Calculated properties

At the ωB97X-D3(BJ) level, the vapor-phase oxidative addition (OA) step RhCl(PF3)2 + SiH4 → RhH(SiH3)Cl(PF3)2 shows a partial charge on the product's rhodium atom (Hirshfeld scheme) of 0.08 e. At the ωB97X-D3(BJ) level, the gas-phase oxidative addition Rh(C2H4)2(acac) + H2O → RhH(C2H4)2(acac)(OH) (acac: acetylacetonate) shows a partial charge on the product's rhodium atom (Hirshfeld scheme) of 0.45 e. According to ωB97X-D3(BJ), the gas-phase oxidative addition of SiH<sub>4</sub> to Rh(CH<sub>2</sub>CHCH<sub>2</sub>)(CO) to form RhH(CH<sub>2</sub>CHCH<sub>2</sub>)(SiH<sub>3</sub>)(CO) (remark: the bond is only partly broken in the product) has a partial charge on the product's rhodium atom (Hirshfeld scheme) of 0.19 e. According to ωB97X-D3(BJ), the gas-phase oxidative addition Rh(C2H4)(acac) + SiH2Cl2 → Rh(SiH2Cl)(C2H4)(acac)Cl (acac: acetylacetonate) (remark: the bond is only partly broken in the product) has a partial charge on the product's rhodium atom (Hirshfeld scheme) of 0.35 e.